Calculated properties

According to r2SCAN with HSE06's shift, a-Ti–Nb–O (22.2 at.% Ti, 9.5 at.% Nb and 68.3 at.% O) (remark: a learned potential made the glass) has a calculated Tauc gap energy E_T of 4.13 eV and a refractive index (633 nm) of 2.312.
At the r2SCAN with HSE06's shift level, amorphous Si60Ca40 oxide (remark: a learned potential made the glass) shows a calculated Tauc gap energy E_T of 6.51 eV and a refractive index (633 nm) of 1.614.